First-principles data

W2CoB2 [Immm] by r2SCAN meta-GGA (remark: not checked against measurements) -> squared Drude plasma frequency (ħω_p)² along a 19.2 eV², squared Drude plasma frequency (ħω_p)² along b 26.7 eV², squared Drude plasma frequency (ħω_p)² along c 14.3 eV²